DFT results

## Y4SiSe3 (space group I4/mmm)
r²SCAN results
ΔHf: -1.83 eV/atom

## I2 La2 Sb1 (space group P3̄m1)
r2SCAN+rVV10, harmonic results
ω_min at cell-doubling q-points (r2SCAN, negative if imaginary): 13 cm^-1
r2SCAN maximum zone-center phonon frequency without the nonanalytic correction: 162 cm^-1
lowest zone-center optical phonon frequency from r2SCAN (imaginary modes shown as negative): 55 cm^-1
avg. phonon freq. (DFT, r2SCAN): 93 cm^-1
zero-point energy EZP from r2SCAN phonons: 17.4 meV atom⁻¹
upper bound over lower bound of the lowest forbidden phonon frequency range (DFT-r2SCAN, 1 if there is none): 1

## BaGeTeO6 (space group P-6c2)
r2SCAN+rVV10 results
net spin moment: 0.00 Bohr magnetons per atom

## NaLa5Te8 (space group I-4)
an optimally tuned hybrid (PBE-based) results
SR exact-exchange weight from optimal tuning: 28.3 %
⟨r²⟩ − ⟨r⟩² of the Wannier function used for tuning: 3.65 Å²

## Ta6W5Fe (space group Immm)
r²SCAN results
hyperbolic window width ΔE: 0.00 eV
chroma: 4
color coordinate L*: 78
CIELAB a*: 2
CIE 1976 colour parameter b*: 3
minimum plasma frequency over polarization directions: 4.65 eV

## Pd2 Pr1 Sn4 (space group Cmcm)
Meep, on r2SCAN+rVV10 results
polarization extinction ratio (PER) of the wire grid at 365 nm: 29.4 dB
wire-grid transmission for the passed polarisation at 365 nm: 66 %

## CdGeO₃ ilmenite (space group R3̄)
r²SCAN results
r2SCAN-BTE κl ∥ a at 300 K: 9.62 W/(m·K)
κph(300 K) parallel to b from the Peierls–Boltzmann equation at the r²SCAN level: 9.62 W/(m·K)
lattice thermal conductivity along the c axis at 300 K (BTE, r2SCAN): 7.36 W/(m·K)
r2SCAN BTE mean free path Λ50 at 50% thermal conductivity accumulation at 300 K: 59.3 nm
isotopically pure average lattice thermal conductivity at 300 K (r2SCAN, BTE): 9.02 W/(m·K)
relative weight of four-phonon processes in the scattering of heat-conducting phonons at 300 K (r2SCAN Boltzmann transport): 6.0 %

## Sb1 Sc1 Te3 (space group Pnma)
r2SCAN+rVV10 results
lattice thermal conductivity along the most conductive direction at 300 K (BTE, r2SCAN): 2.17 W/(m·K)